Simulation summary

Formula  System  Theory  Closest H(ads)–W(surf) contact [Å]
hydrogen adatom on Si-terminated WSi₂(112) (tetragonal) bearing 4.8 preadsorbed CH₃ groups per square nanometre  1.24 nm² cell  rev-vdW-DF2  1.74